DFT (LDA) run on magnesium palladium antimonide (Mg2Pd3Sb) (C2/m, #12) finished: mean density of states in a window of roughly ±0.4 eV centred on EF = 0.338 states/eV per atom
DFT-PBEsol run on erbium iron silicide (ErFe2Si2) (I4/mmm, #139) finished: mean density of states in a window of roughly ±0.4 eV centred on EF = 1.752 states/eV per atom, spin polarization ratio near the Fermi energy = -64.64 %, largest atomic spin magnetic moment = 2.634 μB
r2SCAN+SOC run on Y4SiPTe2 (P2/m, #10), As_Si, substituted fraction x = 1/4 finished: mean density of states in a window of roughly ±0.4 eV centred on EF = 0.301 states/eV per atom
DFT-HSE06 run on barium ruthenium oxide (Ba3Ru2O7) (I4/mmm, #139) finished: mean density of states in a window of roughly ±0.4 eV centred on EF = 0.180 states/eV per atom, spin polarization ratio near the Fermi energy = -90.87 %, largest atomic spin magnetic moment = 1.270 μB
DFT (LDA) run on CaCu8As4 (I4/m), neutral Cu interstitial, 26-atom cell finished: mean density of states in a window of roughly ±0.4 eV centred on EF = 0.270 states/eV per atom
r2SCAN+SOC run on rock-salt ZrC (Fm-3m), Sc substituting for Zr, 1 in 16 finished: mean density of states in a window of roughly ±0.4 eV centred on EF = 0.157 states/eV per atom
DFT-r2SCAN run on manganese iridium cobalt germanide (MnIrCoGe) (F-43m, #216), Sn_Ge, 12.5% Sn doping finished: mean density of states in a window of roughly ±0.4 eV centred on EF = 0.254 states/eV per atom, total spin magnetic moment of the cell = 40.09 μB, largest atomic spin magnetic moment = 3.542 μB
DFT-PBEsol run on Pt2Pd3 (I4/mmm) finished: mean density of states in a window of roughly ±0.4 eV centred on EF = 1.622 states/eV per atom
SG4 run on tantalum molybdenum carbide (Ta6MoC7) (C2/m, #12) finished: mean density of states in a window of roughly ±0.4 eV centred on EF = 0.335 states/eV per atom
DFT-HSE06 run on lanthanum cobalt boride (LaCo4B) (P6/mmm, #191) (remark: doubtful: it relaxed to a cell whose proportions differ from the given one's by over 8%) finished: mean density of states in a window of roughly ±0.4 eV centred on EF = 0.374 states/eV per atom, spin polarization ratio near the Fermi energy = -5.42 %, largest atomic spin magnetic moment = 2.136 μB
DFT-PBEsol run on intermetallic La6Rh4Pd (I-42m, #121) finished: mean density of states in a window of roughly ±0.4 eV centred on EF = 0.635 states/eV per atom
WC run on calcium palladium aluminum germanide (Ca2Pd3Al4Ge) (P-4m2, #115) finished: mean density of states in a window of roughly ±0.4 eV centred on EF = 0.454 states/eV per atom
r2SCAN+SOC run on aluminum boride (AlB2) (P6/mmm, #191), Li_Al, substituted fraction x = 1/24 finished: mean density of states in a window of roughly ±0.4 eV centred on EF = 0.105 states/eV per atom
DFT-r2SCAN run on L12 Ni3Mn (Pm-3m, #221), Cd_Mn, substituted fraction x = 1/8 finished: mean density of states in a window of roughly ±0.4 eV centred on EF = 0.701 states/eV per atom, spin polarization ratio near the Fermi energy = -31.69 %, total spin magnetic moment of the cell = 39.83 μB, largest atomic spin magnetic moment = 3.628 μB
OFR2 run on zirconium zinc antimonide (Zr6ZnSb2) (P-62m, #189) finished: mean density of states in a window of roughly ±0.4 eV centred on EF = 0.731 states/eV per atom
r2SCAN+rVV10 run on intermetallic Fe3PtNi4 (I4/mmm, #139) finished: mean density of states in a window of roughly ±0.4 eV centred on EF = 0.586 states/eV per atom, spin polarization ratio near the Fermi energy = -54.40 %, largest atomic spin magnetic moment = 3.184 μB
r2SCAN+D3(BJ)-ATM run on intermetallic CaMg5Sc4 (P4/mmm, #123), Va_Mg× (site 2 of 3), cell size N_atoms = 40 finished: mean density of states in a window of roughly ±0.4 eV centred on EF = 0.993 states/eV per atom
DFT (LDA) run on intermetallic FePd2Au (P4/mmm, #123) finished: mean density of states in a window of roughly ±0.4 eV centred on EF = 0.709 states/eV per atom, spin polarization ratio near the Fermi energy = -53.85 %, largest atomic spin magnetic moment = 2.965 μB
DFT-PBEsol run on CaAl3Ge (P1) finished: mean density of states in a window of roughly ±0.4 eV centred on EF = 0.430 states/eV per atom
DFT-PBEsol run on titanium platinum palladium silicide (TiPt4Pd3Si8) (Pm, #6), Si_Pt× (site 4 of 4), cell size N_atoms = 32 finished: mean density of states in a window of roughly ±0.4 eV centred on EF = 0.396 states/eV per atom
r2SCAN+D4 run on Al3GaN3Sb, Va_Sb× in a sheet, cell size N_atoms = 32 (remark: doubtful) finished: mean density of states in a window of roughly ±0.4 eV centred on EF = 0.143 states/eV per atom
DFT-HSE06 run on intermetallic SrMg6Al2 (P4/mmm, #123) finished: mean density of states in a window of roughly ±0.4 eV centred on EF = 0.382 states/eV per atom
r2SCAN+rVV10 run on Sb2CrS6 (P-1) finished: mean density of states in a window of roughly ±0.4 eV centred on EF = 0.307 states/eV per atom, largest atomic spin magnetic moment = 2.903 μB
MN15-L run on Al3GaN2As2 (P3m1, #156), Va_As× (next to 4 Al), cell size N_atoms = 32 finished: mean density of states in a window of roughly ±0.4 eV centred on EF = 0.108 states/eV per atom